When the (001) surface plane of ScTi5N4 in #12 (outermost layer half a plane of Ti, subsurface Ti and N) is calculated with r2SCAN, the isotropic surface stress f (tensile positive) is -0.4 N/m.
We ran r2SCAN on the (110) surface plane of ordered W0.25Mo0.75 in #63 (outermost layer 2 Mo, subsurface WMo) and found that its isotropic surface stress f (tensile positive) is 2.6 N/m.
When the (100) surface of ThIr2Si2 in P4/nmm (ending in ThIr2Si2 over ThIr2Si2) is calculated with r2SCAN, the isotropic surface stress f (tensile positive) is 2.9 N/m.
We ran r2SCAN on the (103) surface plane of ZrFe2Si2 in #139 (outermost layer Fe, subsurface Si) and found that its isotropic surface stress f (tensile positive) is 0.9 N/m.
We ran r2SCAN on the (100) surface plane of Ta3SiN in #63 (outermost layer Ta3SiN, subsurface Ta3SiN) and found that its isotropic surface stress f (tensile positive) is 2.0 N/m.
When the (10-1) surface plane of Ca5GeSe6 in #12 (outermost layer Ca5GeSe6, subsurface Ca5GeSe6) is calculated with r²SCAN+rVV10, the isotropic surface stress f (tensile positive) is 0.7 N/m.
When the (110) surface plane of Mn3Pd5 in #65 (outermost layer half a plane of MnPd, subsurface Pd) is calculated with r2SCAN, the isotropic surface stress f (tensile positive) is 1.2 N/m.
We ran r2SCAN on the (001) surface plane of Ba3In4Sn4 in #71 (outermost layer Sn, subsurface 2 In) and found that its isotropic surface stress f (tensile positive) is 1.4 N/m.
We ran r2SCAN on the (010) surface plane of Sc3MgIn2 in #12 (outermost layer Sc3MgIn2, subsurface Sc3MgIn2) and found that its isotropic surface stress f (tensile positive) is 1.2 N/m.
When the (001) surface plane of CuZn(OH)3Cl in #11 (outermost layer Cl, subsurface 3 H) is calculated with r²SCAN+rVV10, the isotropic surface stress f (tensile positive) is 0.0 N/m.
When the (010) surface plane of La2HfVN5 in #36 (outermost layer N, subsurface N) is calculated with r2SCAN, the isotropic surface stress f (tensile positive) is -0.4 N/m.
We ran r²SCAN+rVV10 on the (100) surface plane of TlNdP2S7 in #14 (outermost layer Tl, subsurface 2 S) (remark: 4f levels left out) and found that its isotropic surface stress f (tensile positive) is 0.1 N/m.
When the (001) surface of LaPdGa in Pnma (ending in La over Pd) is calculated with r2SCAN, the isotropic surface stress f (tensile positive) is 1.9 N/m.
We ran r2SCAN on the (101) surface plane of tetragonal Heusler Rh2FeSb (outermost layer half a plane of Sb, subsurface Rh) and found that its isotropic surface stress f (tensile positive) is 3.4 N/m.
When the (201) surface plane of Y4AuTe3 in #65 (outermost layer Y, subsurface Y2AuTe3) is calculated with r²SCAN+rVV10, the isotropic surface stress f (tensile positive) is 1.3 N/m.
We ran r2SCAN on the (111) surface of γ-Si3N4 in Fd-3m (ending in half a plane of Si over Si and 4 N) and found that its isotropic surface stress f (tensile positive) is -3.9 N/m.
When the (100) surface plane of Y3Ag2Au in #123 (outermost layer half a plane of Y, subsurface Ag2Au) is calculated with r2SCAN, the isotropic surface stress f (tensile positive) is 0.6 N/m.
We ran r2SCAN on the (130) surface plane of ZnTi6N4 in #63 (outermost layer half a plane of Zn, subsurface 3 Ti) and found that its isotropic surface stress f (tensile positive) is 3.0 N/m.
We ran r2SCAN on the (010) surface of Ag2TeO3 in P21/c (ending in O over Ag) and found that its isotropic surface stress f (tensile positive) is 0.4 N/m.
When the (100) surface plane of MnFeB2 in #11 (outermost layer MnB, subsurface FeB) is calculated with r2SCAN, the isotropic surface stress f (tensile positive) is 2.8 N/m.
We ran r²SCAN+rVV10 on the (100) surface plane of CuGaGeTe4 in #82 (outermost layer 2 Te, subsurface CuGaGe) and found that its isotropic surface stress f (tensile positive) is 0.3 N/m.
When the (110) surface of B20 PtAl in P213 (ending in Pt over PtAl) is calculated with r2SCAN, the isotropic surface stress f (tensile positive) is 1.5 N/m.
We ran r2SCAN on the (11-20) surface plane of Sr3CaIrO6 in #167 (outermost layer 2 Sr, subsurface 2 O) and found that its isotropic surface stress f (tensile positive) is 0.5 N/m.
We ran r2SCAN on the (110) surface of SnP in I4mm (ending in SnP over SnP) and found that its isotropic surface stress f (tensile positive) is 0.4 N/m.
When the (0001) surface plane of tripotassium arsenide in #194 (outermost layer K, subsurface KAs) is calculated with r²SCAN+rVV10, the isotropic surface stress f (tensile positive) is 0.6 N/m.
When the (100) surface plane of ordered Ga0.875Al0.125As in #216 (outermost layer half a plane of Ga, subsurface 4 As) is calculated with r2SCAN, the isotropic surface stress f (tensile positive) is -0.2 N/m.
When the (10-10) surface plane of Na6MnTe4 in #186 (outermost layer Na, subsurface 2 Na) is calculated with r²SCAN+rVV10, the isotropic surface stress f (tensile positive) is -0.2 N/m.
When the (110) surface of CuAuSn in I4/mmm (ending in half a plane of Cu over AuSn) is calculated with r2SCAN, the isotropic surface stress f (tensile positive) is 0.7 N/m.
When the (100) surface plane of melilite-type Sr2MnGe2O7 (outermost layer O, subsurface Sr) is calculated with r²SCAN+U, the isotropic surface stress f (tensile positive) is 0.8 N/m.
When the (10-1) surface plane of BiCuMgS3 in #11 (outermost layer Bi, subsurface S) is calculated with r2SCAN, the isotropic surface stress f (tensile positive) is -1.0 N/m.
When the (10-11) surface plane of CsYbS2 in #166 (outermost layer half a plane of Cs, subsurface S) is calculated with r²SCAN+rVV10, the isotropic surface stress f (tensile positive) is 0.5 N/m.
We ran r²SCAN+rVV10 on the (100) surface of BiPtTe in P213 (ending in BiTe over 2 Pt) and found that its isotropic surface stress f (tensile positive) is 1.8 N/m.